Simulation summary

[rSCAN] Cu2MnSiS4 (Pmn21): calculated band gap = 1.21 eV
[HSE06 hybrid DFT] ScInN2 (R-3m), (11-20) slab, t_film = 14.8 Å: calculated band gap = 1.46 eV
[HSE06@PBE] NaLiTaNbO6 (R3): calculated band gap = 6.19 eV
[DFT (PBEsol)] ScZnInO4 (R3m), (11-20) slab, t_film = 6.8 Å: calculated band gap = 1.86 eV
[HSE06 hybrid DFT] SnSi3O8 (C2/m): calculated band gap = 5.09 eV
[DFT (PBEsol)] 3C-germanium carbide: calculated band gap = 1.54 eV
[WC] metallic lithium (Fm-3m): calculated band gap = 0.00 eV [lab value: Li (bcc, Im-3m): band gap = 0 eV (a metal, no gap)]
[DFT (PBEsol)] Mn4Cu (R-3m), (10-11) slab, t_film = 4.2 Å (remark: doubtful): calculated band gap = 0.00 eV